Calculated properties

Cr$_{6}$RuRhN$_{2}$ (space group P4/mmm, tetragonal) by DFT (PBE) → atomic volume 11.0 Å^3/atom